Q: What does PBEsol give for PdInNiSn2 (P3m1) (on the lattice of PdAuNiSn2)?
A: The electronic DOS in a window of about ±0.2 eV centered on the Fermi energy is 0.501 states/eV per atom.

Task: estimate the HSE06 result for CdSe$_2$Sn (P4/mmm) (lattice fixed to that of CdHgSe$_2$).
Answer: electronic DOS in a window of about ±0.2 eV centered on the Fermi energy 0.144 states/eV per atom

Q: What does rev-vdW-DF2 give for B$_2$C$_2$Sc (I4/mcm)?
A: The electronic DOS in a window of about ±0.2 eV centered on the Fermi energy is 0.222 states/eV per atom.

Q: What does LDA give for S$_6$SnTaTi (P3m1)?
A: The electronic DOS in a window of about ±0.2 eV centered on the Fermi energy is 0.323 states/eV per atom.

Task: estimate the PBEsol result for AlBIn$_2$Sb$_4$ (Amm2).
Answer: electronic DOS in a window of about ±0.2 eV centered on the Fermi energy 0.066 states/eV per atom, G$_{Hill}$ 25.89 GPa, modulus of elasticity (Hill average) 66.78 GPa, Poisson's ratio (Voigt–Reuss–Hill average) 0.290, hardness (Vickers, empirical estimate) 3.909 GPa and isotropic aggregate V$_P$ 3.993 km/s

Q: What does HISS+SOC give for Au (R$\bar{3}$m)?
A: The electronic DOS in a window of about ±0.2 eV centered on the Fermi energy is 0.247 states/eV per atom and the ⟨v$_F$⟩ is 15.20 10⁵ m/s.

Task: estimate the LDA result for Hg$_2$Y (P6/mmm).
Answer: electronic DOS in a window of about ±0.2 eV centered on the Fermi energy 0.566 states/eV per atom and ⟨v$_F$⟩ 6.276 10⁵ m/s

Task: estimate the AM05 result for TaWTiRu (F-43m).
Answer: electronic DOS in a window of about ±0.2 eV centered on the Fermi energy 0.544 states/eV per atom and ⟨v$_F$⟩ 4.706 10⁵ m/s

Task: estimate the r2SCAN result for C$_3$SiTiV (P3m1) ([11$\bar{2}$0]–[1$\bar{1}$00] shear strain: +3.6%).
Answer: electronic DOS in a window of about ±0.2 eV centered on the Fermi energy 0.395 states/eV per atom, strain energy E$_s$ 5.180 meV atom⁻¹ and shear stress τ 3.999 GPa

Q: What does HSE06 give for AuZn (Pm$\bar{3}$m) (lattice fixed to that of AuCu)?
A: The electronic DOS in a window of about ±0.2 eV centered on the Fermi energy is 0.189 states/eV per atom and the ⟨v$_F$⟩ is 18.18 10⁵ m/s.

Q: What does r2SCAN+SOC give for BaGaHgZn$_2$ (Imm2) (under 2 GPa)?
A: The electronic DOS in a window of about ±0.2 eV centered on the Fermi energy is 0.501 states/eV per atom.

Q: What does HSE06 give for InSi$_3$W$_2$ (P4mm)?
A: The electronic DOS in a window of about ±0.2 eV centered on the Fermi energy is 0.293 states/eV per atom.